{"formula": "reaction AlH3(N(CH3)3)* → AlH2(N(CH3)3)* + H* on Al-terminated Al3Ta(110) precovered with 5.7 I per nm²", "case": "1.4 nm² cell", "xc": "harmonic transition-state theory on rev-vdW-DF2", "remark": "this method missed its lab check on clean surfaces' barriers; the layer rearranges into a higher form than its reference, and a lower one may exist; an adsorbed state may be short-lived; may be too fast, as any rise to the separated fragments isn't counted", "log10(k_f/s⁻¹) at 200 °C": 9.8, "log10(k_f/s⁻¹) at 300 °C": 10.4, "log10(k_f/s⁻¹) at 400 °C": 10.8}
{"formula": "the reaction MoH2(EtCp)2* → MoH2(EtCp)* + (EtCp)* on Mo(110) precovered with 9.1 O per nm²", "case": "1.75 nm² cell", "xc": "harmonic transition-state theory on r²SCAN+rVV10//rev-vdW-DF2", "remark": "the same calculation in rev-vdW-DF2 missed its lab check on clean surfaces' barriers; an adsorbate's ring lies on the surface, and has nearly left its metal; may be too fast, as any rise to the separated fragments isn't counted", "log10(k_f/s⁻¹) at 200 °C": 9.7, "log10(k_f/s⁻¹) at 300 °C": 10.1, "log10(k_f/s⁻¹) at 400 °C": 10.5}
{"formula": "reaction IrCp(CO)2* → Ir(cyclo[CCHCHCHCH])(CO)2* + H* on Ir(111) precovered with 7.4 O per nm²", "case": "1.61 nm² cell", "xc": "harmonic transition-state theory on optB88-vdW//rev-vdW-DF2", "remark": "the same calculation in rev-vdW-DF2 missed its lab check on clean surfaces' barriers; the barrier may be far too high, as the path may not begin at the reactant's lowest pose; may be too fast, as any rise to the separated fragments isn't counted", "log10(k_f/s⁻¹) at 200 °C": -3.6, "log10(k_f/s⁻¹) at 300 °C": -0.7, "log10(k_f/s⁻¹) at 400 °C": 1.3, "log10(s_r) at 300 °C, with s_r the reactive sticking coefficient without blocking by the layer": -0.3}
{"formula": "reaction Rh(CH2CHCHCH2)(Cp)* → Rh(Cp)* + CH2CHCHCH2* on Rh(211) precovered with 7.9 O per nm²", "case": "1.78 nm² cell", "xc": "harmonic transition-state theory on RPBE//rev-vdW-DF2", "remark": "the surface itself rearranges; the layer rearranges into a higher form than its reference, and a lower one may exist; only an estimate, as no saddle converged; may be too fast, as any rise to the separated fragments isn't counted; the reactant is unbound in this method, so this means little", "log10(k_f/s⁻¹) at 200 °C": 10.7, "log10(k_f/s⁻¹) at 300 °C": 11.2, "log10(k_f/s⁻¹) at 400 °C": 11.5}